Simulation summary

1. wurtzite cadmium(II) selenide, substitutional Mo impurity at the Cd site: HSE06 highest stable charge 2 e, lowest stable charge 0.00 e
2. zinc-blende Ge₀.₅Si₀.₅, substitutional Ru impurity at the Ge site: DD-RSH-CAM (remark: a further charge may be stable; a charge may not be stable) highest stable charge 0.00 e, lowest stable charge -1 e
3. anatase titania, substitutional P impurity at the O site: r2SCAN with HSE06 band edges (remark: a further charge may be stable; this method missed its lab check) highest stable charge 7 e
4. alpha-SnO (P4/nmm), interstitial Ru: r2SCAN+rVV10 with HSE06 band edges (remark: a lower state may be missing; a charge may not be stable; a further charge may be stable; this method missed its lab check) highest stable charge 2 e
5. Si₂ON₂ (disilicon dinitride oxide) (Cmc2₁, #36), Pd interstitial: r2SCAN with HSE06 band edges (remark: a lower state may be missing) highest stable charge 2 e, lowest stable charge -2 e
6. cubic cadmium(II) sulfide (F-43m, #216), F interstitial: DD-RSH-CAM (remark: a lower state may be missing; this method missed its lab check) highest stable charge 1 e, lowest stable charge -1 e
7. ZnInGaO4 (R3m), interstitial H: HSE06 (remark: a lower state may be missing) highest stable charge 1 e, lowest stable charge 0.00 e
8. rhombohedral barium titanium oxide, substitutional C impurity at the Ba site: HSE06 (remark: a further charge may be stable) highest stable charge 2 e, lowest stable charge 0.00 e
9. zinc-blende GaP (F-43m), Mg on Ga's site: HSE06 (remark: not checked against measurements) highest stable charge 0.00 e, lowest stable charge -1 e
10. Na on W's site in free-standing monolayer 2H-WS2: dielectric-dependent range-separated hybrid r2SCAN highest stable charge 1 e, lowest stable charge -2 e
11. zinc-blende gallium(III) antimonide (F-43m, #216), N interstitial: HSE06 (remark: a further charge may be stable; a lower state may be missing; this method missed its lab check) highest stable charge 0.00 e, lowest stable charge -1 e
12. zinc-blende gallium(III) arsenide, P interstitial: r2SCAN with HSE06 band edges (remark: a lower state may be missing) highest stable charge 1 e, lowest stable charge -1 e